aluminum nitride (AlN), oxygen on the nitrogen site (O_N), spin magnetic moments of 0 and 1 μB in charge states +1 and 0, respectively / DD-r²SCAN (remark: one charge is never the lowest (negative U); from an extrapolated curve; such values missed their lab check) / Franck–Condon energy E_FC in final charge state 0, from the ground-state geometry of initial charge state +1 1.41 eV / Huang–Rhys factor S for relaxation in charge state 0 from the geometry of charge state +1 24
α-quartz SiO2 (space group P3221), S on O's site next to interstitial H, net spin 0 μB at charge +1 and 1 μB at charge 0, in a metastable form at charge 0 / DFT-r2SCAN (remark: one charge is never the lowest (negative U); such values missed their lab check) / Franck–Condon energy E_FC in final charge state +1, from the ground-state geometry of initial charge state 0 4.07 eV
4H-silicon carbide (space group P63mc, No. 186), complex formed by arsenic on the silicon site and chlorine on the carbon site (As_Si–Cl_C), at the h site of Si and the k site of C, spin moment 1 μB in charge state +3 and 0 μB in charge state +2 / DFT-r2SCAN (remark: the pair isn't bound at some charges; such values missed their lab check) / Franck–Condon energy E_FC in final charge state +3, from the ground-state geometry of initial charge state +2 0.52 eV / Huang–Rhys factor S for relaxation in charge state +3 from the geometry of charge state +2 18 / 1D effective phonon energy ħΩ, charge +3, +3/+2 CCD 24 meV / Franck–Condon energy E_FC in final charge state +2, from the ground-state geometry of initial charge state +3 0.50 eV / Huang–Rhys factor S for relaxation in charge state +2 from the geometry of charge state +3 13 / 1D effective phonon energy ħΩ, charge +2, +3/+2 CCD 34 meV